First-principles data

clean (0001) facet of Ru, reaction [C5H7O2]* + HfCp2Me2 → Me* + [C5H7O2]Hf(C5H5)2Me* (HfCp2Me2 = bis(cyclopentadienyl)dimethylhafnium) at a full inhibitor layer of acetylacetone (enol) (bound by Hacac → C5H7O2* + ½ H2; 2.5 per nm²), in-plane cell area 1.57 nm²
functional: r2SCAN+rVV10
remark: other bonds change too
QTAIM charge of the reacting Ru atom at the transition state: 0.11 e
QTAIM charge of the reacting O atom at the transition state: -1.21 e
QTAIM charge of the reacting Hf atom at the transition state: 2.18 e
QTAIM charge of the reacting C atom at the transition state: -0.43 e

a-HfO2 (F coverage: 6.7 nm⁻²), reaction MoOCl4 → MoOCl3* + Cl* (with one of the surface's O pulled off it and onto the Mo in the product's settled form), in-plane cell area 1.19 nm²
functional: HSE06-D3(BJ)//r2SCAN+rVV10
remark: not checked against measurements; one patch of a glass that a learned potential made; the slab has a lower form
reaction energy with the products still adsorbed and the surface annealed, referenced to the separated reactants: -2.25 eV

amorphous Si3N4 with 4.3 NH2 and 4.3 NH per nm², carrying the product of N-H* + Ru(dmpd)2 → N-Ru(dmpd)* + Hdmpd, reaction Ru(dmpd)* + H2 → RuH(dmpd)* + H* (with that H on an atom that held the fragment), 1.16 nm² periodic slab, gas held at 10 Pa
functional: transition-state theory on r2SCAN+rVV10
remark: not checked against measurements; its edge-sharing tetrahedra may be unusually reactive; one patch of a glass that a learned potential made; the precursor's own reaction is doubtful; the slab has a lower form
kB T² d ln k/dT for the reaction from the adsorbed state at 250 °C: 0.49 eV
log10 A (s⁻¹), reaction from the adsorbed state, 250 °C: 13.0
decadic logarithm of the rate coefficient in s⁻¹ for reaction out of the adsorbed state at 250 °C: 8.3
log10 of the reverse rate constant in s⁻¹ at 250 °C: 7.6
log10(r_fwd / s⁻¹) per site at 250 °C, reverse reaction neglected: -1.4

bare TiN(100), reaction [C2H6N]* + Ru(EtCp)(NC4H4) → EtCp* + [C2H6N]Ru(NC4H4) (Ru(EtCp)(NC4H4) = (ethylcyclopentadienyl)(pyrrolyl)ruthenium) at a full inhibitor layer of bis(dimethylamino)dimethylsilane (bound by SiMe2(NMe2)2 → SiC4H12N* + C2H6N*; 1.1 per nm²), 1.78 nm² cell
functional: rev-vdW-DF2//r2SCAN+rVV10
remark: not checked against measurements; from a constrained structure, not a true saddle
TS energy relative to separated reactants: 3.35 eV

clean (110) facet of Mo, reaction [C4H12O3Si]* + Mo(CO)6 → [C4H12O3Si]Mo(CO)5* + CO at a full inhibitor layer of butyltrihydroxysilane (bound by Si(nBu)(OH)3 → SiC4H11O3* + ½ H2; 5.2 per nm²), 1.54 nm² periodic slab, gas held at 10 Pa
functional: transition-state theory on rev-vdW-DF2//r2SCAN+rVV10
remark: not checked against measurements; from a constrained structure, not a true saddle; the reference layer relaxed to a lower form; with estimated vibrations
kB T² d ln k/dT for the reaction from the adsorbed state at 250 °C: 4.91 eV
decadic logarithm of the rate coefficient in s⁻¹ for reaction out of the adsorbed state at 250 °C: -38.4
log10 of the reaction probability at 250 °C: -52.7

bare W(110), reaction [C4H9S]* + MoO2Br2 → Br* + [C4H9S]MoO2Br* at a full inhibitor layer of butanethiol (bound by BuSH → C4H9S* + ½ H2; 6.1 per nm²), less one molecule per cell,, 1.48 nm² cell
functional: optB88-vdW//r2SCAN+rVV10
remark: not checked against measurements; the reference layer relaxed to a lower form
reaction energy with the products still adsorbed, referenced to the separated reactants: -3.36 eV
reaction energy from the separated reactants to the separated products: 0.69 eV

amorphous SiO2 with 4.1 OH per nm², reaction O-[C3H9Si]* + Cu(dmap)2 → O-Cu(dmap)* + [C3H9Si]dmap (Cu(dmap)2 = bis(1-dimethylamino-2-propoxo)copper) at a full inhibitor layer of (dimethylamino)trimethylsilane (bound by SiMe3(NMe2) + H* → SiC3H9* + C2H7N; 2.8 per nm²), 1.45 nm² cell
functional: r2SCAN+rVV10
remark: an unconfirmed saddle; one patch of a glass that a learned potential made; the slab has a lower form
shorter forming-or-breaking Si-O distance at the TS: 1.75 Å
longer reacting Si–O bond distance at the saddle point: 2.15 Å
shorter forming-or-breaking Cu-O distance at the TS: 1.94 Å
longer reacting Cu–O bond distance at the saddle point: 2.95 Å
Cu–N distance between the reacting atoms in the transition state: 2.14 Å

bare Pt(111), reaction C4H7O* → C4H6O + H* at a full inhibitor layer of butanal (bound by butanal → C4H7O* + ½ H2; 5.4 per nm²), 1.67 nm² cell
functional: r2SCAN+rVV10
remark: this method missed its lab check on layers' densities and losses; the reference surface relaxed to a lower form
activation energy barrier: 1.03 eV
energy of reaction to the adsorbed products: 0.29 eV

amorphous InGaZnO4 with 6.9 OH/nm², (cyclopentadienyl)tris(dimethylamido)hafnium adsorbed, in-plane cell area 1.16 nm²
functional: transition-state theory on ωB97M-V//r2SCAN+rVV10
remark: not checked against measurements; one patch of a glass that a learned potential made; the slab has a lower form
Arrhenius desorption activation energy of the intact molecule at 250 °C: 2.52 eV
log10 of the rate coefficient for molecular desorption in s⁻¹ at 150 °C: -7.2
log10 of the rate coefficient for molecular desorption in s⁻¹ at 250 °C: -1.5
log10 of the rate coefficient for molecular desorption in s⁻¹ at 350 °C: 2.4
log10 of the rate coefficient for molecular desorption in s⁻¹ at 450 °C: 5.2

clean (111) facet of Cu, reaction Ru(EtCp)2 → C14H17Ru* + H* (by C-H scission; Ru(EtCp)2 = bis(ethylcyclopentadienyl)ruthenium) at a full inhibitor layer of 1,2-ethanedithiol (bound by ethanedithiol → C2H5S2* + ½ H2; 6.1 per nm²), less one molecule per cell,, 1.48 nm² periodic slab, gas held at 10 Pa
functional: transition-state theory on optB88-vdW//r2SCAN+rVV10
remark: not checked against measurements; assumes that the H is carried off; the inhibitors move aside, over an unknown barrier; the reference layer relaxed to a lower form; with estimated vibrations
lg(r_net / s⁻¹) per site, competing pathways excluded, T = 150 °C: -9.5
lg(r_net / s⁻¹) per site, competing pathways excluded, T = 250 °C: -7.8
lg(r_net / s⁻¹) per site, competing pathways excluded, T = 350 °C: -6.6

(110) face of silicon in which every outermost atom carries one hydrogen atom, reaction Si-H* + Ru(tmm)(CO)3 → Si-Ru(CO)3(tmm·H)* (Ru(tmm)(CO)3 = tricarbonyl(trimethylenemethane)ruthenium), 1.25 nm² periodic slab, gas held at 10 Pa
functional: transition-state theory on r2SCAN+rVV10
remark: this method missed its lab check on sticking probabilities; from a constrained structure, not a true saddle; with estimated vibrations
kB T² d ln k/dT for the reaction from the adsorbed state at 250 °C: 1.58 eV
log10 A (s⁻¹), reaction from the adsorbed state, 250 °C: 13.1
decadic logarithm of the rate coefficient in s⁻¹ for reaction out of the adsorbed state at 250 °C: -2.1
log10 of the reverse rate constant in s⁻¹ at 250 °C: 3.0
log10(r_fwd / s⁻¹) per site at 250 °C, reverse reaction neglected: -12.1

disordered RuO2 layer on Ru(0001), with 3.8 OH per nm² (a model of ruthenium's native oxide), carrying the product of O-H* + Ru(tmm)(CO)3 → O-Ru(CO)3(tmm·H)*, H2 adsorbed, 1.57 nm² periodic slab, gas held at 10 Pa
functional: transition-state theory on rev-vdW-DF2//r2SCAN+rVV10
remark: not checked against measurements; its electronic state is in doubt; one patch of a glass that a learned potential made; the reference surface relaxed to a lower form
base-10 logarithm of the equilibrium fractional coverage of the intact adsorbate at 250 °C, without reactions: -8.3

a-WO3 surface (4.1 OH nm⁻²) representing the native oxide of tungsten, reaction O-H* + MoO2Cl2 → O-MoO2Cl* + HCl at a full inhibitor layer of trimethoxy(propyl)silane (bound by Si(nPr)(OMe)3 + H* → SiC5H13O2* + CH4O; 2.0 per nm²), in-plane cell area 1.46 nm²
functional: r2SCAN+rVV10
remark: not checked against measurements; a product has no bond to the surface, and might desorb; a surface atom is drawn up, over an unknown barrier; one patch of a glass that a learned potential made
reaction energy with the products still adsorbed, referenced to the separated reactants: 0.26 eV

amorphous Al2O3 with 7.2 OH/nm², reaction O-H* + WCl5 → O-WCl4* + HCl at a full inhibitor layer of bis(dimethylamino)dimethylsilane (bound by SiMe2(NMe2)2 + H* → SiC4H12N* + C2H7N; 1.8 per nm²), in-plane cell area 1.11 nm²
functional: HSE06-D3(BJ)//r2SCAN+rVV10
remark: not checked against measurements; one patch of a glass that a learned potential made; the slab has a lower form; the top may be a constrained point on the way into the layer
TS energy relative to separated reactants: -0.55 eV
change in transition-state energy due to the inhibitor (inhibited − uninhibited, most favorable site on each): 0.99 eV

clean (0001) facet of Co, reaction CoCp(CO)2 → Co(CO)2* + C5H5* (CoCp(CO)2 = dicarbonyl(cyclopentadienyl)cobalt) at a full inhibitor layer of (dimethylamino)trimethylsilane (bound by SiMe3(NMe2) → SiC5H14N* + ½ H2; 2.0 per nm²), less one molecule per cell,, 1.47 nm² periodic slab, gas held at 10 Pa
functional: transition-state theory on r2SCAN+rVV10
remark: not checked against measurements; from a constrained structure, not a true saddle; other bonds change too; with estimated vibrations
log10 A (s⁻¹), reaction from the adsorbed state, 250 °C: 13.1
decadic logarithm of the rate coefficient in s⁻¹ for reaction out of the adsorbed state at 250 °C: 3.4

Ge(100)-(2×1), with one H on each dimer atom versus methylated amorphous SiO2 (a model of SiOCH), with 2.8 Si-CH3 and 1.4 OH per nm², initial uptake of bis(ethylcyclopentadienyl)ruthenium with no inhibitor, precursor partial pressure 10 Pa
functional: transition-state theory on HSE06-D3(BJ)//r2SCAN+rVV10 (no better than guessing on published processes)
remark: r2SCAN+rVV10 missed its lab check on sticking probabilities; first steps on ideal surfaces, not a film's selectivity; one patch of a glass that a learned potential made; the limits are for a further step that takes 1 s or no time; the slab may have a lower form; this approach missed its lab check on selectivity; uptake on SiOCH may be too high
lower bound on log10 of the uptake rate on hydrogen-terminated germanium relative to SiOCH at 150 °C: -0.4
upper limit of log10 selectivity (ratio of uptake rates) for H-terminated Ge over SiOCH at 150 °C: 2.9

OH-covered wurtzite CoO(0001) (5.7 bridging OH/nm²) as a model for the native oxide on Co, reaction MoCl5 → MoCl4* + Cl* at a full inhibitor layer of 3-hexyne (bound by hexyne + H* → C6H11*; 2.8 per nm²), less one molecule per cell,, 1.40 nm² periodic slab, gas held at 10 Pa
functional: transition-state theory on HSE06-D3(BJ)//r2SCAN+rVV10
remark: not checked against measurements; with estimated vibrations
log10(r_fwd / s⁻¹) per site at 400 °C, reverse reaction neglected: 4.1